Simulation summary

MgSe [R-3m, rhombohedral] by DFT (LDA) => m_h* (harmonic average over directions) 0.898 m₀
Cu2SrSe2 [P-3m1, trigonal] by DFT (r2SCAN) => m_h* (harmonic average over directions) 0.293 m₀
CBr2O4 [Pna2_1, orthorhombic] by r²SCAN+rVV10 => m_h* (harmonic average over directions) 4.339 m₀
C4H7BrINS2 [Cc, monoclinic] by DFT-PBEsol => m_h* (harmonic average over directions) 2.489 m₀